DD-r2SCANH with spin-orbit coupling predicts that LiMoNaO4 (space group Pnma) has a calculated band-gap energy of 8.01 eV. HSE gives lautite (AsCuS) (space group Pnma) a calculated band-gap energy of 0.57 eV.